Computed values

YRu2P2 (I4/mmm, No. 139) by MACE-MPA-0 (machine-learned potential) → E_f -1.04 eV atom⁻¹
CoNiSi4 (R-3m, No. 166) by PBE (remark: doubtful: it includes the strain energy of another functional's geometry) → E_f -0.44 eV atom⁻¹
HfSn3O8 (C2, No. 5) by MACE-MPA-0 (machine-learned potential) → E_f -1.97 eV atom⁻¹
scheelite-type AgTcO4 (I41/a) by PBE → E_f -1.12 eV atom⁻¹